{"formula": "In2Te2S", "sg": "I4_1md", "xc": "r²SCAN+rVV10", "electric field gradient Vzz at S [×10²¹ V/m²]": -14.2, "EFG asymmetry parameter η at the S site": 0.60, "S quadrupolar coupling constant CQ (absolute value) [MHz]": 23.9, "highest nuclear quadrupole resonance frequency of sulfur [MHz]": 12.6}
{"formula": "AlNi4Fe", "sg": "C2/m", "xc": "r²SCAN", "electric field gradient Vzz at Fe [×10²¹ V/m²]": 1.46, "EFG asymmetry parameter η at the Fe site": 0.58, "electric field gradient Vzz at Al [×10²¹ V/m²]": 0.64, "EFG asymmetry parameter η at the Al site": 0.61, "Al quadrupolar coupling constant CQ (absolute value) [MHz]": 2.28, "highest nuclear quadrupole resonance frequency of aluminum [MHz]": 0.644}